First-principles data

Crystal	Symmetry	System	Theory	Remark	Highest-frequency Γ mode without LO–TO splitting [cm^-1]
tetragonal LiYSe$_2$	I4$_1$/amd	-	PBEsol	without LO-TO splitting	196
triclinic H$_2$GaBr$_5$	P1	-	optB88-vdW	without LO-TO splitting	2297
tetragonal MgMoCu$_2$	P4/mmm	-	PET-OMat-S (machine-learned potential)	without LO-TO splitting	256
monoclinic Ca$_2$InSbO$_6$	C2/m	+1.6% biaxial strain in the (100) plane	PBEsol	without LO-TO splitting	689
rhombohedral Lu$_2$Al$_2$GaN$_5$	R$\bar{3}$m	-	PBEsol	without LO-TO splitting	705
tetragonal BaCaMg	I4mm	+2% biaxial strain in the (110) plane, other dimensions held	PBEsol	without LO-TO splitting	178
tetragonal Au$_2$CdSiTe$_4$	I$\bar{4}$2m	-	PBEsol	without LO-TO splitting	327
rhombohedral InGaSSe	R3m	-	rev-vdW-DF2	without LO-TO splitting	294
trigonal copper aluminum selenide (CuAlSe$_2$)	P3m1	-	PBEsol	without LO-TO splitting	411
tetragonal MgHgTe$_2$	P$\bar{4}$m2	-	HSE06	without LO-TO splitting	251
monoclinic ScInY$_2$N$_4$	C2/m	-	PBEsol	without LO-TO splitting	569
rhombohedral SrAg$_2$Al	R$\bar{3}$m	-	optB88-vdW	without LO-TO splitting	238